formula & space group & system & method & result \\
\hline
rhombohedral Hf2PtNiSi2 & R3m & Ag_{Pt}, sublattice concentration 1/4 & r²SCAN & unit-cell parameter a 4.188 Å; c-axis length 20.57 Å; average distance from the dopant site to its 8 nearest neighbors 2.639 Å; change in average atomic volume 0.333 % \\
delafossite copper indium oxide & - & Mo_{In}, sublattice concentration 1/7 & r²SCAN & unit-cell parameter a 3.311 Å; c-axis length 17.29 Å; average distance from the dopant site to its 6 nearest neighbors 2.135 Å; change in average atomic volume -0.557 % \\
monoclinic CuSeO4 (copper selenate) & C2/c & - & r²SCAN & unit-cell parameter a 7.894 Å; unit-cell parameter b 5.688 Å; c-axis length 7.679 Å \\
CsKO8Cl2 & R-3m & - & HSE & unit-cell parameter a 5.795 Å; c-axis length 22.20 Å; calculated density 2.862 g/cm3; mean nearest-neighbour distance 1.709 Å; average bond length from Cl to its 4 closest atoms 1.432 Å \\